Computed values

Calculations on amorphous Ti59W22Hf19 oxide with r2SCAN+rVV10 (remark: a learned potential made the glass) yield a mass density ρ<sub>m</sub> of 5.677 g/cm3, a modulus of elasticity in tension of 105 GPa, an average number of nearest neighbors per cation of 5.62, an average bond length of 1.958 angstrom and an energy of formation of -3.08 eV per atom.
With r2SCAN+rVV10, we obtain for non-crystalline (Ta<sub>2</sub>O<sub>5</sub>)<sub>0.56</sub>(Nb<sub>2</sub>O<sub>5</sub>)<sub>0.44</sub> (remark: a learned potential made the glass) a mass density ρ<sub>m</sub> of 5.855 g/cm3, a modulus of elasticity in tension of 78.6 GPa, an average number of nearest neighbors per cation of 5.55, an average bond length of 1.958 angstrom and an energy of formation of -2.94 eV per atom.